Computed values

At the r2SCAN+rVV10 level, KSn2I5 (No. 140) shows a separation ΔE between the top valence band and the next lower band at the hole band edge of 0.22 eV, a minimum CB to CB+1 separation ΔE_min around the CBM of 0.61 eV and a minimum energy spacing between the highest and second-highest valence bands near the band edge of 0.00 eV.
At the r²SCAN level, ZrBrCl4 (P-1) shows a separation ΔE between the top valence band and the next lower band at the hole band edge of 0.05 eV, a minimum CB to CB+1 separation ΔE_min around the CBM of 0.32 eV, a minimum energy spacing between the highest and second-highest valence bands near the band edge of 0.00 eV and a limited electron density-of-states effective mass (r2SCAN) of 1.69 m₀.
At the r²SCAN level, infinite-layer SrFeO2 shows a separation ΔE between the top valence band and the next lower band at the hole band edge of 0.89 eV, a minimum CB to CB+1 separation ΔE_min around the CBM of 1.19 eV and a minimum energy spacing between the highest and second-highest valence bands near the band edge of 0.33 eV.
According to r²SCAN, KFePdO4 (P2/m) has a separation ΔE between the top valence band and the next lower band at the hole band edge of 0.62 eV.
At the r²SCAN level, CsAgO2 (No. 63) shows a separation ΔE between the top valence band and the next lower band at the hole band edge of 0.09 eV, a minimum CB to CB+1 separation ΔE_min around the CBM of 0.00 eV, a minimum energy spacing between the highest and second-highest valence bands near the band edge of 0.00 eV, a magnitude of the exchange splitting of the conduction band edge of 0.00 eV and a splitting between the spin-up and spin-down valence band maxima of 0.00 eV.
At the r2SCAN+rVV10 level, RbScF4 (No. 123) shows a separation ΔE between the top valence band and the next lower band at the hole band edge of 0.57 eV and a minimum energy spacing between the highest and second-highest valence bands near the band edge of 0.23 eV.
At the r²SCAN level, KMnP (No. 129) shows a separation ΔE between the top valence band and the next lower band at the hole band edge of 0.00 eV, a minimum CB to CB+1 separation ΔE_min around the CBM of 0.00 eV and a minimum energy spacing between the highest and second-highest valence bands near the band edge of 0.00 eV.
At the r2SCAN+rVV10 level, Bi3SICl2 (No. 12) shows a separation ΔE between the top valence band and the next lower band at the hole band edge of 0.29 eV, a minimum CB to CB+1 separation ΔE_min around the CBM of 0.22 eV and a minimum energy spacing between the highest and second-highest valence bands near the band edge of 0.17 eV.
At the GGA-PBE level, HfSeI2 (No. 12) shows a separation ΔE between the top valence band and the next lower band at the hole band edge of 0.24 eV, a minimum energy spacing between the highest and second-highest valence bands near the band edge of 0.08 eV and a limited density-of-states mass mde for electrons of 0.85 m₀.
At the r²SCAN level, Ga3AsS3 (Pmn21) shows a separation ΔE between the top valence band and the next lower band at the hole band edge of 0.19 eV, a minimum CB to CB+1 separation ΔE_min around the CBM of 0.44 eV, a minimum energy spacing between the highest and second-highest valence bands near the band edge of 0.11 eV and a larger of the average electron and hole effective masses of 0.34 m₀.
At the r²SCAN level, Zn2P2Se6 (No. 148) shows a separation ΔE between the top valence band and the next lower band at the hole band edge of 0.65 eV, a minimum CB to CB+1 separation ΔE_min around the CBM of 0.68 eV, a minimum energy spacing between the highest and second-highest valence bands near the band edge of 0.33 eV and a mean intralayer effective mass of holes with the r²SCAN functional of 0.50 m₀.
According to r2SCAN+rVV10, Sr3Sc2O5Te (P4/mmm) has a separation ΔE between the top valence band and the next lower band at the hole band edge of 1.43 eV, a minimum CB to CB+1 separation ΔE_min around the CBM of 0.20 eV, a minimum energy spacing between the highest and second-highest valence bands near the band edge of 0.90 eV, a magnitude of the exchange splitting of the conduction band edge of 0.00 eV, a splitting between the spin-up and spin-down valence band maxima of 0.00 eV and a larger of the average electron and hole effective masses of 0.68 m₀.